We ran r²SCAN+rVV10 on RbCu2I3 (Cmcm) (remark: without LO-TO splitting) and found that its top optical phonon is 178 cm⁻¹.